crystal; space group; system; functional; calculated minimum direct energy gap [eV]
InAlO3; R3c; -1.5% biaxial strain in the (0001) plane, other dimensions held; rev-vdW-DF2; 2.669